DFT results

DFT (r2SCAN) run on amorphous-phase InGaZnO4, O atom (neighbours Ga at 1.88 Å (which has 5 O), Zn at 1.96 Å (4 O), In at 2.18 Å (5 O); 2.68 Å from the defect) at interstitial H (charge -1; as H on metal; nearest metals In at 1.9 Å, In at 1.9 Å, Ga at 2.8 Å, Ga at 2.8 Å and Zn at 3.2 Å) (remark: not checked against measurements; a learned potential made the glass; usually not the lowest form at this charge; includes a lasting rearrangement of the glass; without the cell's charged background, about 0.2 eV higher per unit of positive charge; with the core hole its sign may differ) finished: initial-state contribution to the O 1s binding energy shift from the average over O atoms in the defect-free film = -0.75 eV, initial-state ΔBE(O 1s) vs. the same atom without the defect = -0.42 eV
r2SCAN+rVV10 run on methyl-functionalized amorphous SiO2 (model of SiOCH) with 2.8 Si-CH3/nm² and 1.4 OH/nm², reaction O-H* + Ru(EtCp)2 → O-Ru(EtCp)* + EtCpH (Ru(EtCp)2 = bis(ethylcyclopentadienyl)ruthenium) at a full inhibitor layer of butyltrihydroxysilane (bound by Si(nBu)(OH)3 → SiC4H11O3* + H*; 2.8 per nm²), simulation cell cross-section 1.45 nm² (remark: not checked against measurements; a higher saddle may lie on the way; a lower path may exist; one patch of a glass that a learned potential made; the slab may have a lower form) finished: ΔETS (vs. separated reactants) = 3.10 eV, activation energy from the adsorbed state = 3.89 eV, transition-state destabilization by the inhibitor (positive if raised), inhibited minus uninhibited surface at their respective best sites = 1.92 eV
DFT (PBEsol) run on single Ni adatom on a 1-ML pseudomorphic Ni film on Cu(100) (remark: the added element's arrangement is assumed) finished: distance to the closest Ni atom at the energetically most favorable site = 2.27 angstrom, perpendicular height over the clean surface's highest atom, in the most favorable site = 1.28 angstrom, Bader charge in the ground-state adsorption site = -0.01 e, adatom spin moment magnitude (Hirshfeld) at the preferred adsorption site = 0.88 μB
transition-state theory on rev-vdW-DF2//r2SCAN+rVV10 run on otherwise H-covered Si(001)-2×1 with unrebonded SB steps, reaction GeH3* + H* → GeH2* + H2(g) (elimination from an adsorbed fragment; the group's H leaves with the other site's H) at two neighbouring atoms of a step's edge (Si-GeH3 and Si-H), 4.73 nm² cell (remark: not checked against measurements) finished: log10[k(400 °C)/s⁻¹] = -1.1, log10[k(600 °C)/s⁻¹] = 2.6, log10[k(800 °C)/s⁻¹] = 4.9, log10[k(1000 °C)/s⁻¹] = 6.5
HISS run on vacant Ge site near the interface between a pseudomorphic Si0.5Ge0.5 layer and its Si(001) substrate, distance into Si0.5Ge0.5 from interface 1: 2.1 Å, first coordination shell of 2 Ge and 2 Si (remark: one site in one model; the same calculation in HSE06 missed its lab check) finished: effective Hubbard correlation energy U of the defect at charge -1 = 0.27 eV
DFT (r2SCAN) run on diamond-cubic Ge (Fd-3m, No. 227), N_Ge-Al_Ge pair, at the measured lattice, charge 0, atom: N with 1 Al at 2.01 Å and 3 Ge at 2.11 to 2.12 Å, part of the defect finished: ground-state q_Bader(N) = -1.56 e
CCSD(T) with measured sublimation enthalpies run on reaction Mo((CH3)3CN)2Cl2(g) + 9 H2O2(g) → Mo(s) + 2 CH3CN(g) + 4 CO(g) + 2 HCl(g) + 14 H2O(g) finished: heat of reaction at 298 K (ΔH) = -23.95 eV
r2SCAN+rVV10 run on amorphous Al2O3 surface with an OH density of 7.2 nm⁻², reaction Mo(C6H6)2 → Mo(C6H6)* + C6H6 at a full inhibitor layer of bis(dimethylamino)dimethylsilane (bound by SiMe2(NMe2)2 + H* → SiC4H12N* + C2H7N; 1.8 per nm²), simulation cell cross-section 1.11 nm² (remark: not checked against measurements; from a constrained structure, not a true saddle; one patch of a glass that a learned potential made; the slab has a lower form) finished: activation energy from the adsorbed state = 1.68 eV
PBEsol ΔSCF on r2SCAN+rVV10 geometries run on Si-terminated bare CoSi2(111) surface (outermost trilayer Si-Co-Si), surface Si atom (bonded to 3 Co and 3 Si, and to Ta of the adsorbate; level with the adsorbate-free surface's top heavy atom) beside intact adsorbed TaCl5, areal coverage of 0.91 per square nanometer (remark: its lab check passed, but had no case like this; at best metastable, as a reacted form is lower) finished: Si 2p3/2 BE (vs. EF, one-point calibration to experiment) = 98.92 eV, Si 2p3/2 CLS relative to the substrate component = -0.66 eV
HSE06 on r2SCAN geometries run on amorphous In-Ga-Zn oxide (In:Ga:Zn = 1:1:2), O atom (bonded to 2 In, 1 Ga and 1 Zn at 1.85 to 2.31 Å), defect-free, quenched sample 1 (remark: such values missed their lab check; a learned potential made the glass) finished: nuclear quadrupole coupling constant C_Q of ¹⁷O = -2.98 MHz
DFT (r2SCAN) run on amorphous Ga2O3, Ga atom (neighbours O at 1.88, 1.91, 1.95, 1.95 and 2.06 Å; nearest metal Ga at 2.87 Å; 3.17 Å from the defect) at interstitial H (charge 0; as unbonded H; nearest metals Ga at 2.6 Å, Ga at 2.9 Å, Ga at 2.9 Å, Ga at 2.9 Å and Ga at 3.0 Å) (remark: a learned potential made the glass; the structure isn't a minimum in HSE06; this method's Ga and In couplings were 30 to 70% too small in two measured radicals; the isotropic part lacks core polarization; this form is never the stable one in HSE06) finished: isotropic ⁶⁹Ga hyperfine interaction A_iso = -10.1 MHz, smallest-magnitude principal component of the ⁶⁹Ga HFC tensor = -9.5 MHz, intermediate-magnitude principal value of the ⁶⁹Ga hyperfine tensor = -10.4 MHz, principal value of A(⁶⁹Ga) with the largest magnitude = -10.5 MHz
optB88-vdW//rev-vdW-DF2 run on reaction Rh(Me-amd)(CO)2(g) + 3 SiH2Cl2(g) → RhSi(s) + 2 SiHCl3(g) + CH3NCCH2(g) + HCN(g) + 2 CO(g) + 7/2 H2(g), Me-amd: N,N'-dimethylacetamidinate (remark: this method missed its lab check, putting depositions too far uphill) finished: ΔE_elec of reaction = 2.85 eV, thermodynamic driving force as ΔG of reaction at 200 °C, each gas at 1 bar = -1.17 eV, thermodynamic driving force as ΔG of reaction at 300 °C, each gas at 1 bar = -1.88 eV, thermodynamic driving force as ΔG of reaction at 400 °C, each gas at 1 bar = -2.58 eV
hybrid DFT (HSE06) run on cubic Sc2O3 (Ia-3, No. 206), migration of the hydrogen interstitial, path: the lowest for long-range travel, charge +1 (remark: not checked against measurements) finished: lowest eigenvalue of the saddle-point elastic dipole tensor relative to the orientation-averaged ground state (positive for lattice expansion) = -1.8 eV, ΔP2 (ΔP1 ≤ ΔP2 ≤ ΔP3), principal values of the saddle-point elastic dipole minus the orientation-averaged ground-state dipole, positive = expansive = 0.3 eV, largest principal value of the saddle-point elastic dipole tensor relative to the orientationally averaged ground-state dipole tensor (positive for lattice expansion) = 4.9 eV
PBEsol ΔSCF on r2SCAN+rVV10 geometries run on ZrO2(-111) (monoclinic, clean surface), C atom (bonded to H and 2 C) of intact adsorbed hexafluoroacetylacetone (enol), areal coverage of 0.75 per square nanometer (remark: not checked against measurements; at best metastable, as a reacted form is lower) finished: C 1s binding energy shift vs. C bound to H and 2 C in gaseous hexafluoroacetylacetone = -2.28 eV
transition-state theory on r2SCAN+rVV10 run on clean ruthenium (0001) surface, benzenethiol adsorbed, simulation cell cross-section 1.01 nm² finished: Arrhenius Ea for molecular desorption at 250 °C = 3.67 eV, base-10 logarithm of the Arrhenius A factor for non-dissociative desorption in s⁻¹ at 250 °C = 19.5, log10 of the rate constant for non-dissociative desorption in s⁻¹ at 150 °C = -24.2, log10 of the rate constant for non-dissociative desorption in s⁻¹ at 250 °C = -15.9, log10 of the rate constant for non-dissociative desorption in s⁻¹ at 350 °C = -10.2, log10 of the rate constant for non-dissociative desorption in s⁻¹ at 450 °C = -6.1
HISS run on substitutional chlorine impurity (Cl_O) in amorphous In-Ga-Zn-O of composition In:Ga:Zn = 2:1:2, EF = E_CBM, μ referenced to ½Cl2 and ½O2 (remark: a learned potential made the glass; not checked against measurements; some of its traps are shallow in r2SCAN, and may ionise in a larger cell) finished: standard deviation of the formation energy over sites, charge state -1 = 1.5 eV
r2SCAN+rVV10 run on near-interface Si dangling bond with three N back-bonds at Si3N4 on both polar faces of Al0.25Ga0.75N, 5.1 Å into the amorphous Si3N4 from interface 2, the N face, (000-1), of Al0.25Ga0.75N against Si3N4, total charge 0, reaction: Si-H + H′2 → Si-H′ + HH′ (remark: one path at one site in one model; not checked against measurements) finished: forward energy barrier = 2.28 eV
rev-vdW-DF2 run on CHCHC(CHC)CHC_ads on nickel (111) finished: minimum adsorbate–surface C–Ni distance = 1.81 angstrom, longest C-C bond length in the adsorbate = 1.47 angstrom
LAK + Boltzmann transport with a constant mean free path run on PdBi (P6_3/mmc, No. 194), r2SCAN-optimized geometry (remark: the same calculation in r2SCAN missed its lab check) finished: weak-field ordinary Hall coefficient at 295 K with the magnetic field along the a axis = -1.14 ×10⁻¹⁰ m³/C, ordinary weak-field Hall coefficient at 295 K with the field along the c axis (negative for electron-like carriers) = -1.85 ×10⁻¹⁰ m³/C, ordinary Hall effect (OHE) coefficient averaged over orientations at 295 K (weak field, negative for electrons) = -1.37 ×10⁻¹⁰ m³/C
DFT (r2SCAN) run on NiSi (Pnma), MnP-type structure, axes b < a < c, in uniaxial strain normal to (100), lateral lattice held finished: d(Ni–Ni) (most elongated Ni–Ni bond, tensile strain ε = 0%) = 2.644 angstrom, d(Ni–Ni) (most elongated Ni–Ni bond, tensile strain ε = 1.2%) = 2.673 angstrom, d(Ni–Ni) (most elongated Ni–Ni bond, tensile strain ε = 3%) = 2.718 angstrom, d(Ni–Ni) (most elongated Ni–Ni bond, tensile strain ε = 6%) = 2.793 angstrom, d(Ni–Ni) (most elongated Ni–Ni bond, tensile strain ε = 9%) = 2.868 angstrom, d(Ni–Ni) (most elongated Ni–Ni bond, tensile strain ε = 12%) = 2.942 angstrom
harmonic transition-state theory on rev-vdW-DF2 run on H-elimination step cyclo[CH(O)CH2CH2CHCHCH2CH2CH]* → cyclo[CCH2CH2CHCH(O)CH2CH2CH]* + H* on an Ir(211) slab (remark: this method missed its lab check on barriers) finished: decadic logarithm of the forward rate coefficient in s⁻¹ at 200 °C = 12.9, decadic logarithm of the forward rate coefficient in s⁻¹ at 300 °C = 13.0, decadic logarithm of the forward rate coefficient in s⁻¹ at 400 °C = 13.0, lg(k_rev/s⁻¹) at 300 °C, site-normalised, unit coverages = 6.2
HISS run on H at an interstitial site in amorphous In-Ga oxide (In:Ga = 3:1 at. ratio) (remark: a learned potential made the glass; not checked against measurements; some of its traps are shallow in r2SCAN, and may ionise in a larger cell) finished: site-to-site variation (standard deviation) of the +1/-1 defect level = 0.24 eV, standard deviation of the (+1/-1) charge transition level over sites, after any downhill hop in each charge state = 0.21 eV, site-to-site standard deviation of the charge transition level ε(+1/-1) with the -1 state restricted to the hydride = 0.25 eV
DFT (r2SCAN) run on amorphous In-Ga-Zn-O (In:Ga:Zn = 3:2:1), O atom (bonded to 3 In; 3.30 Å from the defect) at interstitial H (charge +1; as a hydroxyl; nearest metals Ga at 2.4 Å, Ga at 2.7 Å, In at 2.8 Å, Ga at 3.1 Å and Ga at 3.4 Å) (remark: not checked against measurements; a learned potential made the glass; without the cell's charged background, about 0.2 eV higher per unit of positive charge; with the core hole its sign may differ) finished: initial-state contribution to the O 1s binding energy shift from the average over O atoms in the defect-free film = -0.09 eV, initial-state ΔBE(O 1s) vs. the same atom without the defect = 0.05 eV
r2SCAN+rVV10 with spin–orbit coupling run on Ag_W in free-standing monolayer 2H-WSe2 (remark: such values missed their lab check) finished: double acceptor level (1−/2−) above Ev = 1.82 eV, double acceptor level (1−/2−) below Ec = -0.40 eV, ε(-1/-2) − E_vac = -3.27 eV